DFT results

Crystal	Space group	System	Functional	Remark	Result	lab value
PtAuSb2	P-3m1	on the lattice of PtAuBi2	rMS-RPBEl	-	computed band gap 0.00 eV	-
SiO2	Ama2	at 4 GPa	PBEsol	-	mean electron effective mass 0.51 electron masses	SiO2 (amorphous): electron mass = 0.5 m_e (film, tunnelling effective mass, thermally grown thin oxide, Fowler-Nordheim tunnelling)
La3Li2Ga2	C2/m	-	HSE06	-	formation energy -0.34 eV per atom	-
AlB5N6	P3m1	at 6 GPa	PBEsol	without LO-TO splitting	highest zone-center phonon frequency 1264 cm⁻¹	-